Computed values

1. silicon (100) surface, 2×1 dimer reconstruction, with one chlorine atom on each dimer atom, PCl3 adsorbed, surface cell area 1.18 nm²: r2SCAN+rVV10 (remark: not checked against measurements) adsorption energy for molecular (undissociated) adsorption, negative if favourable -0.29 eV
2. adsorbed Au monomer on ML 1T-HfS2, before reaction with the surface: r2SCAN+rVV10 (remark: this method missed its lab check; rests on an intact structure that is metastable against reacting with the surface) binding energy relative to the free atom (positive = bound) 1.24 eV
3. amorphous-phase InGaZnO4, In atom (bonded to 5 O at 2.10 to 2.18 Å), melt-quench model no. 4, without defects: DFT (r2SCAN) (remark: such values missed their lab check, which had only other elements; a learned potential made the glass) ¹¹⁵In C_Q 107 MHz, EFG asymmetry parameter η 0.21
4. decomposition SiI2CH2CHCH2* → SiICH2CHCH2* + I* over Ni-terminated δ-Ni2Si(100), indexed with b < a < c: rev-vdW-DF2 (remark: not checked against measurements) reaction energy relative to isolated adsorbed species, without coadsorbate interactions -0.32 eV
5. Mg-substituted polar orthorhombic HfO2 with Mg on 3.12% of cation sites and 1.56% of the O sites vacant to compensate it, biaxially strained (-2%) (111) film, single Hf31MgO63 SQS, coherent polarization reversal by exchange of the polar and nonpolar spacer layers: DFT-PBEsol (remark: not checked against measurements) switching barrier Eb 60.1 meV per formula unit, energy of the polarization-reversed state with respect to the starting state, for a fixed dopant arrangement 26.8 meV per formula unit, c-axis spontaneous polarization, half the polarization change on switching 54.6 μC/cm²
6. gaseous AlH(SiH3)⁻, singlet, anion of: hydrido(silyl)aluminium: ωB97X-D3(BJ) ZPVE 0.753 eV, harmonic frequency of the softest vibrational mode 98 cm-1, highest ν_harm 2067 cm-1
7. amorphous In-Ga-Zn oxide (In:Ga:Zn = 1:3:2), H atom (neighbours Ga at 1.57 Å (which has 3 O), Zn at 1.82 Å (4 O); nearest O at 2.43 and 2.71 Å) at an O vacancy holding two H (charge +2; as one H on metal and a hydroxyl; the missing O was bonded to 2 Ga and 1 Zn; nearest metals Ga at 1.7 Å, Zn at 1.9 Å, Ga at 2.5 Å, Ga at 3.1 Å and In at 3.5 Å): HSE06 on r2SCAN geometries (remark: such values missed their lab check, which had only other elements; a learned potential made the glass) ²H quadrupole coupling constant C_Q 0.106 MHz, EFG asymmetry parameter η 0.05
8. gas-phase reaction Mg(iPr-amd)2 + H2O → Mg(OH)(iPr-amd) + HiPr-amd, iPr-amd: N,N'-diisopropylacetamidinato: transition-state theory on PBE0-D3(BJ)//ωB97M-V (remark: not checked against measurements; the saddle lies below the separated products; the reactants first form a complex; a lower saddle may have been missed; the barrier from the reactants' complex may be much higher) log10 of the reaction frequency per molecule (s⁻¹) in 100 Pa of co-reactant at 200 °C 3.5, log10 of the reaction frequency per molecule (s⁻¹) in 100 Pa of co-reactant at 300 °C 4.7, log10 of the reaction frequency per molecule (s⁻¹) in 100 Pa of co-reactant at 400 °C 4.9
9. bare (0001) face of ruthenium, reaction [C2H3O2]* + Ru(PhEt)(Et-chd) → [C2H3O2]Ru(PhEt)* + Et-chd (Ru(PhEt)(Et-chd) = (1-ethyl-1,4-cyclohexadiene)(ethylbenzene)ruthenium) at a full inhibitor layer of acetic acid (bound by AcOH → C2H3O2* + ½ H2; 7.6 per nm²), less one molecule per cell,, A = 1.57 nm², P = 10 Pa: transition-state theory on r2SCAN+rVV10 (remark: not checked against measurements; from a constrained structure, not a true saddle; with estimated vibrations) Arrhenius activation energy referenced to the adsorbed state at 250 °C 2.23 eV, log10 of the forward prefactor in s⁻¹ at 250 °C, with the adsorbed state as the initial state 15.0, log10 of the first-order rate constant for reaction of the adsorbed species, in s⁻¹, at 250 °C -6.4, base-10 logarithm of the reactive sticking coefficient, 250 °C -23.0
10. gas-phase ion-pair formation e⁻ + AlMeBr → AlBr⁺ + CH3⁻ + e⁻: CCSD(T)//ωB97X-D3(BJ) (remark: not checked against measurements) thermochemical reaction threshold ΔE(0 K) 10.45 eV
11. β-Si3N4(0001) with 6.0 OH and 6.0 NH per nm², ordered monolayer of the silanetriol C2H8O3Si (O-H* + R-Si(OH)3 → O-Si(OH)2R* + H2O, R = ethyl), 4 molecules per nm², 2 per cell: optB88-vdW on rev-vdW-DF2 geometries (remark: this kind of calculation missed its lab check; such changes were mostly too negative; the silanes aren't cross-linked) change in work function after coating, taken as the vacuum-level step with band bending neglected -1.66 eV
12. Pt (Fm-3m), free-standing 1.18 nm thick (100) film, 6 atomic layers: DFT-PBEsol (remark: this method missed its lab check on elements' work functions) work function Φ 5.80 eV
13. 4H-SiC(0001) with one Si–H bond at every outermost Si atom, band of the umbrella of CH3 bonded to Si (3 modes per cell) at the reacting site after the step Si-H* + SiMe3(NMe2) → Si-SiMe3* + HNMe2, 1.0 nm² surface cell: rev-vdW-DF2 (remark: the product may have lower forms) intensity-weighted centroid of the harmonic frequencies 1230 cm-1
14. dissociation of adsorbed CH2CH into C2H2* and H* on Si-terminated TaSi2(10-12): harmonic transition-state theory on optB88-vdW//rev-vdW-DF2 (remark: the same calculation in rev-vdW-DF2 missed its lab check on barriers) log10 kf(200 °C) in s⁻¹ 7.2, log10 kf(300 °C) in s⁻¹ 8.2, log10 kf(400 °C) in s⁻¹ 8.9, log10 kb (s⁻¹ per site, unit coverages) at 300 °C 6.9
15. cubic BAs (F-43m), P on B's site, charge +1, 1 unpaired electron, no free-carrier scattering: r2SCAN + T-matrix and Boltzmann transport (remark: this method missed its lab check on dopants that give free carriers; leaves out scattering by the defect's spin or reorientation; rough, as it's largely extrapolated to long waves; rough, as its electronic state depends on the k-points) κ_lat(300 K) at a defect concentration of 1×10²¹ cm⁻³ 29.7 W/m-K
16. gaseous AlMe2(nPr), name: dimethyl(propyl)aluminium: CCSD(T)//ωB97X-D3(BJ) (remark: not checked against measurements; the ion is at best metastable) adiabatic electron affinity (EA_a) 0.04 eV, negative-ion vertical detachment energy 0.73 eV